Cd3 Mg1 S3 Se1 (Pmmm, no. 47) was studied in HSE, where its atomic volume equals 20 Å^3/atom. Within BEEF-vdW, a Ga-on-Zn substitution in Ca2 Sr1 Zn2 (P4/mbm, no. 127) (1 in 12) is found to have a density of electronic states g(E) within roughly 0.4 eV on either side of the Fermi level of 0.836 states/eV per atom.